r2SCAN gives amorphous Al72Sr17Zn11 oxide (remark: a learned potential made the glass) a DC dielectric constant of 9.06.

r2SCAN gives silicon yttrium aluminum oxide glass (Si0.38Y0.34Al0.28O1.69) (remark: a learned potential made the glass) a DC dielectric constant of 9.32.